PBEsol+DMFT predicts that intermetallic Cu3Ni [No. 166] has a computed band gap of 0.00 eV. Experimentally, Cu0.75Ni0.25 (alloy, Fm-3m) has a band gap of 0 eV (metallic, no gap).